Calculated properties

Formula	Theory	Reactant P-C distance to the leaving group [Å]	Total Mayer-Wiberg bond order to the leaving ligand	Reciprocal of the compliance constant of the bond that breaks [N/m]	Atoms-in-molecules (AIM) charge on the leaving ligand in the reactant [e]	Electronic dissociation energy to unrelaxed fragments [kJ mol⁻¹]
gas-phase reaction PPh3 → PPh2 + Ph	PBE0-D3(BJ)	1.829	0.95	298	-0.54	360
the gas-phase reaction PH2(CF3) → PH2 + CF3	PBE0-D3(BJ)	1.882	0.94	268	-0.58	316
gas-phase reaction P(vinyl)3 → P(vinyl)2 + vinyl	PBE0-D3(BJ)	1.812	0.98	297	-0.58	353